[M06-2X] Cd6STe5 (No. 156): computed electronic band gap = 3.5 eV
[r²SCAN+D4] C6H10S6 (No. 5), at 6 GPa: me* = 1.47 m_0
[LDA] ScInGaTiO6 (No. 146), on the lattice of ScInGaCrO6: average DOS within approximately ±0.2 eV of the Fermi level = 0.536 states/eV per atom, spin polarisation near the Fermi level = 92.22 %, max. atomic spin moment ms = 0.723 μ_B
[revTPSS] KLiSn4Cl10 (No. 97), at 4.5 GPa (remark: doubtful: the result may have an error that comes from the set-up or the analysis): me* = 0.45 m_0
[SevenNet-0 (machine-learned potential)] Ta8Nb2Pd (No. 12), -1.6% uniaxial strain along [010]: average volume per atom = 18 Å^3/atom
[PBEsol] diantimony trioxide (No. 186): me* = 0.40 m_0
[PBEsol+SOC] Pt5CuP (No. 123): average DOS within approximately ±0.2 eV of the Fermi level = 0.759 states/eV per atom
[vdW-DF2] RbCrSe2O8 (No. 147) (remark: doubtful): me* = 2.89 m_0
[TASK] Mn5Sn6 (Immm) (remark: not the ground state): average DOS within approximately ±0.4 eV of the Fermi level = 0.573 states/eV per atom, spin polarisation near the Fermi level = -38.15 %, max. atomic spin moment ms = 3.832 μ_B
[PET-OMat-S (machine-learned potential)] Si7Ge2Sn5 (No. 160): elastic stiffness constant C44 = 32.69 GPa, Poisson's ratio (Hill) = 0.233, HV (empirical estimate) = 5.500 GPa, vL (polycrystal) = 4.965 km s⁻¹, speed of sound (shear waves, polycrystal) = 2.930 km s⁻¹, ΘD (elastic) = 325.6 K
[optPBE-vdW] AgCuHgGeTe4 (No. 82), -0.8% uniaxial strain along [110]: average volume per atom = 32 Å^3/atom
[PBEsol+DMFT] Mn4WIn3 (No. 123), on the lattice of Ti4WIn3: largest paramagnetic-state d-shell local moment at long times = 3.645 μ_B, max. d-shell μ_inst = 3.761 μ_B
[rVV10] Y4SeS2 (No. 166): average DOS within approximately ±0.2 eV of the Fermi level = 0.541 states/eV per atom, Voigt–Reuss–Hill shear modulus = 38.13 GPa, VRH-averaged elastic modulus E = 97.47 GPa, elastic stiffness constant C11 = 128.2 GPa, elastic stiffness constant C12 = 30.92 GPa, elastic stiffness constant C13 = 56.00 GPa
[r²SCAN] ordered Sn0.5Si0.5C6 (No. 160): average DOS within approximately ±0.4 eV of the Fermi level = 0.091 states/eV per atom
[mBJ] HfGeN2O (Cc), -1.5% biaxial strain in the (001) plane, other dimensions held: computed electronic band gap = 5.2 eV
[HSE06] stannite-type Cu2ZnSiTe4, +1.5% biaxial strain in the (110) plane: average volume per atom = 27 Å^3/atom